{"formula": "Na2AgSn", "sg": "P63/mmc", "case": "+1.5% uniaxial strain along [0001]", "xc": "PBE", "mean ε_trans [%]": -0.174}
{"formula": "In2AlAs3", "sg": "P3m1", "case": "uniaxial strain ε = -2.4% along [11-20]", "xc": "PBEsol", "mean ε_trans [%]": 0.651}
{"formula": "Hf2Zr2C3N", "sg": "R3m", "case": "+1% uniaxial strain along [0001]", "xc": "PBEsol", "mean ε_trans [%]": -0.207}
{"formula": "Pd3P2S8", "sg": "P-3m1", "case": "+3% uniaxial strain along [1-100]", "xc": "PBE+D3(BJ)", "mean ε_trans [%]": -0.750}
{"formula": "InGaAl2O6", "sg": "R3", "case": "uniaxial strain ε = +1.2% along [0001]", "xc": "PBEsol", "mean ε_trans [%]": -0.231}
{"formula": "FePt2Ni", "sg": "P4/mmm", "case": "uniaxial strain ε = -2.4% along [001]", "xc": "PBE", "mean ε_trans [%]": 0.837}
{"formula": "ordered In0.5Ga0.5N", "sg": "P3m1", "case": "uniaxial strain ε = -2.4% along [1-100]", "xc": "PBE", "mean ε_trans [%]": 0.648}
{"formula": "WMo2VS8", "sg": "P3m1", "case": "uniaxial strain ε = +1% along [11-20]", "xc": "PBE+D3(BJ)", "mean ε_trans [%]": -0.180}
{"formula": "ordered Ge0.25Si0.75", "sg": "R3m", "case": "uniaxial strain ε = +1.2% along [0001]", "xc": "PBEsol", "mean ε_trans [%]": -0.203}
{"formula": "Y2SiWO8", "sg": "I-4", "case": "uniaxial strain ε = +1% along [001]", "xc": "PBEsol", "mean ε_trans [%]": -0.223}
{"formula": "La2PbS4", "sg": "I-42d", "case": "uniaxial strain ε = +1.5% along [110]", "xc": "PBE", "mean ε_trans [%]": -0.526}
{"formula": "In2GaPSb2", "sg": "I-4m2", "case": "uniaxial strain ε = -1% along [001]", "xc": "r2SCAN", "mean ε_trans [%]": 0.333}
{"formula": "YCr6Ge6", "sg": "P6/mmm", "case": "uniaxial strain ε = +1% along [0001]", "xc": "PBEsol", "mean ε_trans [%]": -0.206}
{"formula": "IrRh2Sn", "sg": "I4/mmm", "case": "uniaxial strain ε = +3.6% along [001]", "xc": "r2SCAN", "mean ε_trans [%]": -1.143}
{"formula": "Re4As6S3", "sg": "R3m", "case": "uniaxial strain ε = +2% along [11-20]", "xc": "PBEsol", "mean ε_trans [%]": -0.471}
{"formula": "SrHfZn2", "sg": "P4/mmm", "case": "uniaxial strain ε = +1% along [001]", "xc": "PBE", "mean ε_trans [%]": -0.363}
{"formula": "TaMo2N3", "sg": "P-6m2", "case": "+2% uniaxial strain along [0001]", "xc": "PBEsol", "mean ε_trans [%]": -0.507}
{"formula": "tetragonal PbTiO3", "sg": "P4mm", "case": "+0.8% uniaxial strain along [001]", "xc": "PBE", "mean ε_trans [%]": -0.145}
{"formula": "Li2TaNbO6", "sg": "R3", "case": "uniaxial strain ε = -1.6% along [0001]", "xc": "PBE", "mean ε_trans [%]": 0.432}
{"formula": "B4 magnesia", "case": "uniaxial strain ε = -0.8% along [1-100]", "xc": "PBEsol", "mean ε_trans [%]": 0.357}
{"formula": "BaHfNi4Al6", "sg": "P6/mmm", "case": "-2% uniaxial strain along [1-100]", "xc": "PBEsol", "mean ε_trans [%]": 0.616}
{"formula": "hexagonal boron nitride", "case": "uniaxial strain ε = +1.2% along [1-100]", "xc": "rev-vdW-DF2", "mean ε_trans [%]": -0.099}
{"formula": "Gd2O2Se (gadolinium oxyselenide)", "sg": "P-3m1", "case": "uniaxial strain ε = +0.75% along [0001]", "xc": "PBEsol", "mean ε_trans [%]": -0.199}
{"formula": "LaYO3 (lanthanum yttrium oxide)", "sg": "P3m1", "case": "uniaxial strain ε = +2% along [11-20]", "xc": "PBEsol", "mean ε_trans [%]": -0.796}